DFT results

When Al4P3As (Pm) is calculated with PBEsol, the lattice parameter along the a axis is 9.570 Å, the unit cell dimension b is 3.909 Å, the lattice parameter c is 9.573 Å and the lattice angle β of the conventional cell is 109.5 degrees.
When monoclinic CoNiGeSi (P2$_{1}$/m, no. 11) is calculated with PBEsol, the lattice parameter along the a axis is 5.242 Å, the unit cell dimension b is 3.205 Å, the lattice parameter c is 5.835 Å, the D$_{calc}$ is 7.398 g cm⁻³, the average nearest-neighbour interatomic distance is 2.280 Å and the lattice angle β of the conventional cell is 90.22 degrees.